{"formula": "polar Pca2₁ HfO₂ with cation-site fractions of 6.25% Ca and 12.5% Nb", "case": "zero pressure, single Hf₂₆Nb₄Ca₂O₆₄ SQS realization, uniform (no nucleation or domain walls) switching via Pbcm with through-plane O displacement past the cations", "xc": "r²SCAN+rVV10", "remark": "not checked against measurements", "switching barrier [meV per formula unit]": 147.1, "energy of the reversed state relative to the start, with the dopants left in place [meV per formula unit]": 2.3, "spontaneous polarization (half the charge switched along c) [μC/cm²]": 69.3}
{"formula": "C_O-H complex near the a-Al₂O₃/a-InGa₃Zn₂O₈ interface", "case": "1.8 Å into the a-InGa₃Zn₂O₈ from interface 1", "xc": "TASK", "remark": "one site in one model; shallow levels aren't counted; the passivant doesn't stay bonded at the defect; includes a wider rearrangement of the stack", "stable charge with the Fermi level at the VBM of amorphous InGa3Zn2O8 [e]": 7, "stable charge with the Fermi level at the CBM of amorphous InGa3Zn2O8 [e]": -1}